Computed values

With r²SCAN+rVV10, we obtain for B6O12Pu (R-3) a shear modulus of elasticity of 27 GPa and an E of 70 GPa.
With HSE06, we obtain for TlAuS2 (P4/mbm) (elements: metals) a ΔE for the lowest-energy site swap of two unlike atoms of 2.11 eV.
With r2SCAN, we obtain for C9GeInMg4Mo6Ta6 (C2/m) an enthalpy of formation of -0.4 eV atom⁻¹.
Calculations on Pt8Rh15Sn5 (R-3m) with r2SCAN yield a decomposition energy (negative if stable) of 35 meV per atom and a density of states at the Fermi level of 0.85 per eV per atom.
Calculations on PbSnNb2S4 (P-3m1) with r²SCAN+rVV10 yield an average volume per atom of 21 Å3/atom.
With r2SCAN, we obtain for Ba10Cu3La2N6O6 (C2/m) a bulk modulus K of 75 GPa.
Calculations on As3BaCuFe3 (Pccm) with r2SCAN yield a maximum magnetic moment on an individual atom of 3.08 μ_B, a saturation magnetization of 0.00 T, an abs(P(E_F)) of 0.00 % and an energy by which FM order is favored over the best competing order of -94 meV per magnetic atom.
Calculations on AsGe8Sb2Te5Zr8 (Cmm2) with PBEsol yield an enthalpy of formation of -0.8 eV atom⁻¹.
With r2SCAN, we obtain for Li31Zr16N31 (Cm) an enthalpy of formation of -1.3 eV atom⁻¹.
Calculations on IrSi2 (Cmce) with r2SCAN yield a magnetic moment per atom of 0.0 Bohr magnetons per atom.
With r2SCAN, we obtain for Au3CaCuSi4Y3(11-21) (P-6m2) a surface energy σ of 1.2 J m-2.
Calculations on the (001) surface of ThTe3 (P21/m) with r²SCAN+D4 yield a surface energy σ of 0.1 J m-2.